Simulation summary

crystal & space group & functional & cell volume per atom [Å3/atom] \\
\hline
ZnInGa2As3Te & Cmc21 & r2SCAN+rVV10 & 25.2 \\
Rb2InGaTe4 & I-42m & r2SCAN+rVV10 & 34.8 \\
Al2 K1 Ni2 O12 Sb1 Si2 & C2 & r2SCAN+U & 12.5 \\
Gd2 O8 Rb4 Sr1 Th1 & C2/m & r2SCAN+rVV10 & 18.3 \\